When Dy3MgIn (010) (Cmcm) is calculated with r2SCAN meta-GGA, the surface energy is 1.17 J/m².
When YVFe11 (Imm2) is calculated with r2SCAN meta-GGA, the energy of formation is -0.03 eV per atom.